[rMS-RPBEl] ordered CaPtIn1.5Ga0.5 [Cm, no. 8]: density of states within about 0.4 eV of the Fermi level = 0.394 states/eV per atom
[SOGGA] WLaN2 [C2/m, no. 12]: density of states within about 0.4 eV of the Fermi level = 0.332 states/eV per atom
[r²SCAN] ordered In0.625Ga0.375P0.5As0.5 [R3m, no. 160], neutral phosphorus vacancy (site 2 of 4), 48-atom host supercell: mean outward shift of the defect site's first shell of neighbours = -0.065 Å, largest shift of a host atom = 0.727 Å
[HSE] Co5Ir7 [Cmmm] (remark: doubtful: the cell isn't fully relaxed): calculated band gap = 0.00 eV
[HSE] NiMn2O8 [P-3, no. 147]: calculated band gap = 1.95 eV
[LDA+U+SOC] NiCsI3 [P63/mmc, no. 194], (10-10) slab, thickness t = 6.8 Å (remark: not the ground state; doubtful: it includes the strain energy of another functional's geometry): surface energy = 0.11 J/m2
[r²SCAN+D3(BJ)-ATM] ZrPd2Al5 [I4/mmm], (100) surface, 4.1 Å film: surface energy = 1.90 J/m2
[GGA-PBEsol] CuZn3Ga [Cmcm], (100) surface, 4.3 Å film: density of states within about 0.2 eV of the Fermi level = 0.380 states/eV per atom